Calculated properties

formula	space group	expt.	functional	result
rock-salt burnt lime	-	a = 4.81 Å (cubic, powder, 298 K, X-ray diffraction)	BLYP	a-axis lattice constant 4.870 angstrom
SrMgF<sub>4</sub> (strontium magnesium tetrafluoride)	P2<sub>1</sub>	-	vdW-DF2	a-axis lattice constant 7.639 angstrom; unit-cell parameter b 17.239 angstrom; lattice parameter c 7.943 angstrom; β angle 104.96 °